DFT results

- P at the bcc Mo Σ5 (210)[001] symmetric tilt GB, Γ = 1/0.89 atoms/nm²: r2SCAN meta-GGA (remark: not checked against measurements) free surface segregation energy E_seg (bulk Mo substitutional reference, most stable site on either fracture surface, exothermic negative) -3.39 eV
- the reaction CHNH* → CNH* + H* on Si-terminated PtSi(011) (axes b < a < c): harmonic transition-state theory on rev-vdW-DF2 (remark: this method missed its lab check on barriers) log₁₀ of the forward rate constant kf (s⁻¹) at 200 °C 0.2, log₁₀ of the forward rate constant kf (s⁻¹) at 300 °C 2.7, log₁₀ of the forward rate constant kf (s⁻¹) at 400 °C 4.5, log10 of the backward rate constant in site⁻¹ s⁻¹ at 300 °C and unit coverages 5.4